1. (0001) CrSBr surface in P-3m1, No. 164: r2SCAN+rVV10 ionization energy 5.1 eV
2. (001) HBO$_{2}$ surface in P2$_{1}$2$_{1}$2$_{1}$, No. 19: r²SCAN ionization energy 8.0 eV
3. (100) alpha-Mn$_{2}$GeO$_{4}$ surface: r2SCAN+U ionization energy 4.4 eV
4. V4O5 in I4/m, (001) surface: r²SCAN ionization energy 2.8 eV